First-principles data

Na2AgUCl8 (P2/m); r2SCAN+U shifted to the HSE06 gap; onset of direct absorption at 10 per μm: 3.43 eV
US4Cl (P-1); r2SCAN+rVV10 shifted to the HSE06 gap; onset of direct absorption at 10 per μm: 2.00 eV
Cs2Pb3 (#15); r2SCAN shifted to the HSE06 gap; onset of direct absorption at 10 per μm: 0.42 eV
HgPoCl (C2/m); r2SCAN+rVV10 shifted to the HSE06 gap; onset of direct absorption at 10 per μm: 1.40 eV
K3Y2NpTe6 (#12); r2SCAN+rVV10 shifted to the HSE06 gap; onset of direct absorption at 10 per μm: 3.00 eV
MnFe(PO4)2 (#31); r2SCAN+U shifted to the HSE06 gap; onset of direct absorption at 10 per μm: 3.24 eV
C11H9N3O2S (P21); r2SCAN+rVV10 shifted to the HSE06 gap; onset of direct absorption at 10 per μm: 2.06 eV; direct absorption at 589 nm: 8.4 per μm
KGeVTe3 (P21/m); r2SCAN+rVV10 shifted to the HSE06 gap; onset of direct absorption at 10 per μm: 1.44 eV